DFT results

When NiTe2 (Pa-3) (wavelength: 250, thickness: 10) is calculated with r²SCAN, the reflectance at 250 nm is 42 %, the plasmonic quality −ε1/ε2 at 250 nm is 0.25, the lightness L* is 77, the redness a* is -2, the yellowness b* is 1 and the chroma C* is 2.